Computed values

According to PBEsol on rescaled r2SCAN geometries, the V_C–F complex in titanium carbide [Fm-3m] (relative to the defect-free crystal, F adjacent to 6 Ti, HF as F source and H<sub>2</sub> as by-product, pure C as reservoir for the removed C) (remark: not checked against measurements) has a solution energy without ZPE correction of -0.60 eV and an E<sub>sol</sub> incl. r2SCAN ZPE of -0.66 eV.

At the r2SCAN+rVV10 level, the reaction NH2* + MeOH → OMe* + NH3 (surface group's replacement) on amorphous Si2N2O with 1.7 NH2, 3.4 OH and 3.4 NH per nm² (1.18 nm² supercell) (remark: not checked against measurements; a more strongly bound state lies off this path; one patch of a glass that a learned potential made; the gas binds more strongly elsewhere, from where a barrier would be higher) shows an energy of adsorption of the unreacted species (exothermic taken as negative) of -0.81 eV.

According to G0W0@ωB97X-D3(BJ)//ωB97X-D3(BJ), gaseous Cr(OAc)3 (name: tris(acetato)chromium) (remark: not checked against measurements) has an ionization energy of occupied level 13, counted from the highest, degenerate levels grouped of 14.7 eV, an ionization energy of occupied level 14, counted from the highest, degenerate levels grouped of 16.1 eV, an ionization energy of occupied level 15, counted from the highest, degenerate levels grouped of 16.2 eV, an ionization energy of occupied level 16, counted from the highest, degenerate levels grouped of 16.4 eV, an ionization energy of occupied level 17, counted from the highest, degenerate levels grouped of 16.7 eV and an ionization energy of occupied level 18, counted from the highest, degenerate levels grouped of 18.6 eV.

At the DFT (LDA) level, a bilayer of HfSSe (S-Hf-Se from the bottom) on HfS2 in AbC AcB stacking (sites lettered from the bottom, anions in capitals, strained to a common lattice) (remark: not checked against measurements) shows a calculated bandgap of 0.3 eV.

At the ωB97M-V//ωB97X-D3(BJ) level, the gas-phase dissociative electron attachment e⁻ + MnCp(CO)2(PF3) → MnCp(CO)2⁻ + PF3 (remark: not checked against measurements; the double hybrid and the other functionals disagree) shows a thermochemical reaction threshold ΔE(0 K) of 0.63 eV.

At the rev-vdW-DF2 level, the cleavage of CH<sub>3</sub>CH(CH<sub>3</sub>)NCHCH<sub>3</sub>* into CH<sub>3</sub>CH(CH<sub>3</sub>)NCCH<sub>3</sub>* and H* on Al/Cu-terminated η2-CuAl(001) (setting with b shortest and a longest) (remark: not checked against measurements) shows a ΔE<sub>rxn</sub> (species adsorbed separately) of 0.11 eV.

According to LAK on r2SCAN geometries, an O atom (bonded to 1 In and 2 Zn; 2.46 Å from the defect) at an O vacancy (charge 0; the missing O was bonded to 1 In and 3 Zn; nearest metals In at 1.5 Å, Zn at 1.9 Å, Zn at 2.2 Å, Zn at 2.9 Å and Zn at 3.3 Å) in amorphous oxide of In and Zn in the atomic ratio 1:1 (remark: such values missed their lab check; a learned potential made the glass; the sign means little, as η is near 1) has a ¹⁷O NMR quadrupolar coupling parameter C_Q of -3.95 MHz.

At the hybrid DFT (HSE06) level, a native Al interstitial in wurtzite aluminum nitride (total magnetic moment 1 μB for q = +2 and 0 μB for q = +1) (remark: one charge is never the lowest (negative U); such values missed their lab check) shows a lattice relaxation energy in charge state +2, starting from the relaxed structure of charge state +1 of 1.29 eV, a S (q = +2, from the q = +1 geometry) of 38, an effective mode energy in charge state +2, one-dimensional +2/+1 configuration coordinate of 31 meV, a lattice relaxation energy in charge state +1, starting from the relaxed structure of charge state +2 of 1.27 eV, a S (q = +1, from the q = +2 geometry) of 38 and an effective mode energy in charge state +1, one-dimensional +2/+1 configuration coordinate of 30 meV.